Simulation summary

anatase TiO2 with 1 Hf for Ti in 8 formula units, (001) film at -2% biaxial strain, space group P-4, the ideal anatase cell's axes a ≤ b, single domain at 0 K and fixed strain; r2SCAN+rVV10 with PBEsol's Born charges and ε∞ (remark: this method missed its lab check); mean zero-frequency dielectric permittivity ε(0): 35.2; static k value in the film thickness direction: 24.9; static dielectric constant along a: 40.4; static dielectric constant along b: 40.4; εc(0): 24.9
polar orthorhombic (Pca21) HfO2 with In on 6.25% of the cation sites and compensating vacancies on 1.56% of the O sites, stress-free, one quasi-random Hf30In2O63 cell; r2SCAN+rVV10; mean static k value at fixed strain: 20.6; ε11^S (static, a = long axis): 18.3; static dielectric constant along b at fixed strain: 22.0; static k value along the polar c axis at fixed strain: 21.5
Mg- and W-codoped o-ZrO2 (Pca2₁), Mg at 3.12% and W at 3.12% of the cation sublattice, stress-free, Zr30MgWO64 SQS supercell, one configuration; r²SCAN; mean static k value at fixed strain: 26.9; ε11^S (static, a = long axis): 22.3; static dielectric constant along b at fixed strain: 28.9; static k value along the polar c axis at fixed strain: 29.6
vacancy-compensated Sr-doped Pca2₁ HfO2, Sr on 3.12% of cation sites and vacancies on 1.56% of O sites, (111) film, 0% biaxial strain, one Hf31SrO63 SQS; r²SCAN (remark: not checked against measurements); mean static k value at fixed strain: 21.8; low-frequency dielectric constant along the growth direction at constant strain: 22.1; average ion-clamped dielectric constant ε∞: 4.65; ε11^S (static, a = long axis): 19.5; static dielectric constant along b at fixed strain: 23.1; static k value along the polar c axis at fixed strain: 22.7
ZrO2:Y,Sc (P21/c monoclinic), Y on 6.25% and Sc on 6.25% of cation sites, compensating vacancies on 3.12% of O sites, stress-free, Zr28Y2Sc2O62 SQS supercell, one configuration; r²SCAN; mean static k value at fixed strain: 19.5; smallest principal value of εr^S (static): 16.9; intermediate principal clamped static permittivity ε^S: 20.0; largest principal static relative permittivity ε^S: 21.5
RP Ca2ZrO4, (001) film at -2% biaxial strain, space group Pbca, the ideal Ruddlesden-Popper cell's axes a ≤ b, single domain at 0 K and fixed strain; GGA-PBEsol (remark: not checked against measurements); mean zero-frequency dielectric permittivity ε(0): 21.6; static k value in the film thickness direction: 16.7; static dielectric constant along a: 24.1; static dielectric constant along b: 24.1; εc(0): 16.7
rutile TiO2, (101) film strained 25% of the way to the lattice of RhO2, space group P21/c, the ideal rutile cell's axes, single domain at 0 K and fixed strain; r2SCAN+rVV10 with PBEsol's Born charges and ε∞ (remark: this method missed its lab check; functionals disagree over twofold along one direction; undoped rutile TiO2 comes out much too soft); mean zero-frequency dielectric permittivity ε(0): 287; static k value in the film thickness direction: 361; static dielectric constant along a: 254; static dielectric constant along b: 228; εc(0): 379
Ti-doped polar orthorhombic Hf0.5Zr0.5O2 (Pca2₁) with Ti on 6.25% of cation sites, (111) film, -2% biaxial strain, one Hf15Zr15Ti2O64 SQS; LDA (remark: not checked against measurements); mean static k value at fixed strain: 23.0; low-frequency dielectric constant along the growth direction at constant strain: 24.5; average ion-clamped dielectric constant ε∞: 5.49; ε11^S (static, a = long axis): 20.4; static dielectric constant along b at fixed strain: 25.2; static k value along the polar c axis at fixed strain: 23.6
monoclinic HfO2, space group P21/c, doped with gadolinium (6.25% of cation sites) and containing 1.56% compensating oxygen vacancies, in-plane lattice fixed to the polar phase's (001) plane at +3% biaxial strain, most stable orientation of this phase, one Hf30Gd2O63 special quasirandom structure; LDA (remark: not checked against measurements); mean static k value at fixed strain: 17.6; εzz(0) at fixed strain, z along the film normal, long and twofold axes perpendicular to z: 19.4; average ion-clamped dielectric constant ε∞: 4.89; smallest principal value of εr^S (static): 15.2; intermediate principal clamped static permittivity ε^S: 18.1; largest principal static relative permittivity ε^S: 19.4
rutile modification of TiO2, (111) film at +3% biaxial strain, space group Cc, the ideal rutile cell's axes a ≤ b, single domain at 0 K and fixed strain; GGA-PBEsol (remark: the same calculation in r2SCAN+rVV10 missed its lab check; functionals disagree on how polar it is; the cell is polar, so this may be a frozen ferroelectric's response; undoped rutile TiO2 comes out much too soft); mean zero-frequency dielectric permittivity ε(0): 186; static k value in the film thickness direction: 240; static dielectric constant along a: 111; static dielectric constant along b: 111; εc(0): 336
Zr-doped polar orthorhombic HfO2 (Pca2₁) with Zr on 75% of cation sites, stress-free, Zr24Hf8O64 SQS supercell, one configuration; r2SCAN+rVV10; mean static k value at fixed strain: 23.9; ε11^S (static, a = long axis): 20.7; static dielectric constant along b at fixed strain: 25.9; static k value along the polar c axis at fixed strain: 25.2
a (100) superlattice of rutile TiO2 and SnO2, 1 and 1 cation planes in turn, stress-free, space group Cmm2, the ideal rutile cell's axes, single domain at 0 K and fixed strain; r2SCAN+rVV10 with PBEsol's Born charges and ε∞ (remark: this method missed its lab check; the cell is polar, so this may be a frozen ferroelectric's response; undoped rutile TiO2 comes out much too soft); mean zero-frequency dielectric permittivity ε(0): 34.9; static εr normal to the layers: 21.5; static dielectric constant along a: 21.5; static dielectric constant along b: 21.5; εc(0): 61.5
monoclinic Hf0.5Zr0.5O2, space group P21/c, doped with calcium (6.25% of cation sites) and containing 3.12% compensating oxygen vacancies, in-plane lattice fixed to the polar phase's (001) plane at -2% biaxial strain, most stable orientation of this phase, one Hf15Zr15Ca2O62 special quasirandom structure; r²SCAN (remark: not checked against measurements); mean static k value at fixed strain: 17.6; out-of-plane static permittivity at fixed strain, long axis along the film normal and twofold axis in plane: 15.4; average ion-clamped dielectric constant ε∞: 4.61; smallest principal value of εr^S (static): 15.0; intermediate principal clamped static permittivity ε^S: 18.5; largest principal static relative permittivity ε^S: 19.1
monoclinic Hf0.5Zr0.5O2, space group P21/c, doped with cadmium (6.25% of cation sites) and containing 3.12% compensating oxygen vacancies, stress-free, Hf15Zr15Cd2O62 SQS supercell, one configuration; r²SCAN; mean static k value at fixed strain: 18.5; smallest principal value of εr^S (static): 15.6; intermediate principal clamped static permittivity ε^S: 19.5; largest principal static relative permittivity ε^S: 20.4
rutile TiO2, (100) film strained 25% of the way to the lattice of RuO2, space group Pnnm, the ideal rutile cell's axes, single domain at 0 K and fixed strain; LDA (remark: the same calculation in r2SCAN+rVV10 missed its lab check; functionals disagree on whether it's polar; undoped rutile TiO2 comes out much too soft); mean zero-frequency dielectric permittivity ε(0): 393; static k value in the film thickness direction: 258; static dielectric constant along a: 258; static dielectric constant along b: 243; εc(0): 680
Ce-doped polar orthorhombic Hf0.5Zr0.5O2 (Pca2₁) with Ce on 6.25% of cation sites, (111) film, +3% biaxial strain, one Hf15Zr15Ce2O64 SQS; r²SCAN (remark: not checked against measurements); mean static k value at fixed strain: 31.5; low-frequency dielectric constant along the growth direction at constant strain: 30.0; average ion-clamped dielectric constant ε∞: 4.97; ε11^S (static, a = long axis): 22.7; static dielectric constant along b at fixed strain: 33.9; static k value along the polar c axis at fixed strain: 38.0
polar orthorhombic (Pca21) ZrO2 with Sr on 9.38% of the cation sites and compensating vacancies on 4.69% of the O sites, stress-free, one quasi-random Zr29Sr3O61 cell; HSE (remark: the polar phase is strongly distorted); mean static k value at fixed strain: 26.8; ε11^S (static, a = long axis): 22.5; static dielectric constant along b at fixed strain: 26.7; static k value along the polar c axis at fixed strain: 31.3
monoclinic P21/c Hf0.5Zr0.5O2 co-doped with Al (6.25%) and Ta (6.25%) on the cation sublattice, in-plane lattice fixed to the polar phase's (001) plane at +2% biaxial strain, most stable orientation of this phase, one Hf14Zr14Al2Ta2O64 special quasirandom structure; r²SCAN (remark: not checked against measurements); mean static k value at fixed strain: 19.4; εzz(0) at fixed strain, z along the film normal, long and twofold axes perpendicular to z: 21.8; average ion-clamped dielectric constant ε∞: 4.67; smallest principal value of εr^S (static): 16.3; intermediate principal clamped static permittivity ε^S: 19.9; largest principal static relative permittivity ε^S: 21.9
vacancy-compensated Tm-doped Pca2₁ ZrO2, Tm on 12.5% of cation sites and vacancies on 3.12% of O sites, stress-free, Zr28Tm4O62 SQS supercell, one configuration; r2SCAN+rVV10; mean static k value at fixed strain: 30.3; ε11^S (static, a = long axis): 24.9; static dielectric constant along b at fixed strain: 27.4; static k value along the polar c axis at fixed strain: 38.7
perovskite SrTiO3, (111) film at +0.5% biaxial strain, space group Cc, pseudocubic axes a ≤ b ≤ c, single domain at 0 K and fixed strain; r2SCAN+rVV10 with PBEsol's Born charges and ε∞ (remark: this method missed its lab check; a very soft mode makes the permittivity uncertain normal to the film; functionals disagree over twofold along one direction; functionals disagree on how polar it is; the cell is polar, so this may be a frozen ferroelectric's response; its symmetry isn't settled; omits the quantum motion that keeps real SrTiO3 non-polar); mean zero-frequency dielectric permittivity ε(0): 385; static k value in the film thickness direction: 321; static dielectric constant along a: 299; static dielectric constant along b: 428; εc(0): 428
anatase TiO2:Si (1 Si_Ti per 8 f.u.), (101) film at -2% biaxial strain, space group Cm, the ideal anatase cell's axes, single domain at 0 K and fixed strain; r2SCAN+rVV10 with PBEsol's Born charges and ε∞ (remark: this method missed its lab check); mean zero-frequency dielectric permittivity ε(0): 32.9; static k value in the film thickness direction: 44.2; static dielectric constant along a: 44.5; static dielectric constant along b: 32.0; εc(0): 22.4
polar orthorhombic (Pca21) Hf0.5Zr0.5O2 with Yb on 6.25% of the cation sites and compensating vacancies on 1.56% of the O sites, stress-free, one quasi-random Hf15Zr15Yb2O63 cell; GGA-PBEsol; mean static k value at fixed strain: 23.9; ε11^S (static, a = long axis): 20.9; static dielectric constant along b at fixed strain: 25.7; static k value along the polar c axis at fixed strain: 25.1
Hf0.5Zr0.5O2, polar orthorhombic Pca21 structure, O sublattice 3.12% vacant with no charge compensation, (001) film, 0% biaxial strain, one Hf16Zr16O62 SQS; LDA (remark: not checked against measurements); mean static k value at fixed strain: 22.8; low-frequency dielectric constant along the growth direction at constant strain: 22.9; average ion-clamped dielectric constant ε∞: 5.83; ε11^S (static, a = long axis): 20.5; static dielectric constant along b at fixed strain: 24.9; static k value along the polar c axis at fixed strain: 22.9
perovskite-phase SrTiO3 with La occupying 1 of the Sr sites and Al occupying 1 of the Ti sites in 4 formula units, single-domain (001) film at 0 K, biaxial strain of +3%, lowest-energy atomic arrangement found, space group P1, pseudocubic basis with a ≤ b, constant-strain values; r2SCAN+rVV10 with PBEsol's Born charges and ε∞ (remark: this method missed its lab check; for one orientation of the dopants; the cell is polar, so this may be a frozen ferroelectric's response; omits the quantum motion that keeps real SrTiO3 non-polar); mean zero-frequency dielectric permittivity ε(0): 72.5; static k value in the film thickness direction: 44.4; static dielectric constant along a: 85.9; static dielectric constant along b: 87.2; εc(0): 44.4